Compound, Space group, Case, Theory, Remark, Calculated band gap Eg [eV], experiment
tetragonal Y3Mg2In, "P4/mmm, no. 123", in the Y3Ag2In lattice, DFT-PBEsol, -, 0.00, -
ThTlInF6, P-6, -, LDA (VWN), -, 2.58, -
trigonal HfNb2TaN4, "P3m1, no. 156", in the HfNb2VN4 lattice, DFT-PBEsol, -, 0.00, -
tetragonal Ti2CN, "I41/amd, no. 141", -, DFT-HSE06, -, 0.00, -
rhombohedral ordered Ga0.6Al0.4As0.2Sb0.8, "R3m, no. 160", -, revTPSS, -, 0.00, -
rhombohedral GeBiTe3, "R-3, no. 148", in the GeSbTe3 lattice, HSE06+D3(BJ), -, 0.59, -
monoclinic ordered K1.5Rb0.5GeAs2, "Cm, no. 8", uniaxially strained by -1% along [100], DFT-HSE06, -, 1.61, -
monoclinic CaInAlCl4F2, "C2, no. 5", -, HISS, -, 5.68, -
Hg3NBr3, Pm, on the lattice of Hg3NI3, HISS+SOC, -, 1.84, -
Cu2CdSiS4, Pmn21, -, AM05, -, 1.31, band gap 2.45 eV (orthorhombic)
trigonal CaMg2Sb2, "P-3m1, no. 164", -, GLLB-SC, -, 1.88, -
tetragonal LiCuInAlTe4, "I-4, no. 82", uniaxially strained by +3% along [110], AM05, -, 1.12, -
tetragonal Rb2MgSiS4, "I-42m, no. 121", -, DD-r2SCANH, -, 5.87, -
Li4AgCl5, R3m, +1% uniaxial strain along [1-100], DFT-HSE06, -, 4.21, -
trigonal YGaSe3, "P3m1, no. 156", -, mBEEF, -, 0.67, -
tetragonal VNbO5, "P4/nmm, no. 129", -, HSE06+D3, -, 2.99, -
InGaAl3N5, R3m, +1.5% biaxial strain in the (0001) plane, CAM-B3LYP, "doubtful: the k-mesh, or the interpolation on it, may be too coarse", 6.35, -
trigonal Cd5MgSe4Te2, "P3m1, no. 156", -, SCAN0, -, 1.87, -
CdZn6S7, R3m, +3.6% shear strain between [11-20] and [0001], DFT-r2SCAN, -, 2.12, -
orthorhombic Al3NPAs, "Imm2, no. 44", at a pressure of 2.5 GPa, BLYP, -, 0.62, -
KYSTe, R3m, -, EV93, -, 1.66, -
tetragonal LaIr2Zn2, "I4/mmm, no. 139", -, DFT-r2SCAN, -, 0.00, -
monoclinic CaCuBiTe3, "P21/m, no. 11", -, DFT-HSE06, -, 1.45, -
tetragonal Sc2Zn2AsSbO2, "P4mm, no. 99", -, DFT-r2SCAN, -, 0.00, -
orthorhombic ordered K2Si0.5Ge0.5P2, "I222, no. 23", -, HISS, -, 2.13, -
monoclinic Cs2SnZn2Te4, "C2/m, no. 12", -, DFT-r2SCAN, -, 0.63, -
cubic InGa2, "Fd-3m, no. 227", in the MgGa2 lattice, DFT-HSE06, -, 0.00, -
rhombohedral ordered Mg0.2Hg0.2Zn0.6S, "R3m, no. 160", -, DFT-PBEsol, -, 0.93, -
tetragonal Ta4GaSi, "I422, no. 97", in the Zr4GaSi lattice, BEEF-vdW, -, 0.00, -
hexagonal BP (boron monophosphide), "P-6m2, no. 187", -, HSE03, -, 0.00, "BP (zinc blende, F-43m): band gap 2.0 eV"
GaAl3PAs3, Cm, -1.5% biaxial strain in the (010) plane, r2SCAN0, -, 2.78, -
Cd2Zn3Se4Te, Imm2, on the lattice of Mg2Zn3Se4Te, HSEsol+SOC, -, 1.35, -